According to r²SCAN, In24CrSi23O72 (C2) (remark: the magnetic order is undecided) has a magnetic moment of 0.02 μ_B/atom.

According to r²SCAN, NbVC2 (R-3m) (remark: the magnetic order is undecided) has a magnetic moment of 0.00 μ_B/atom.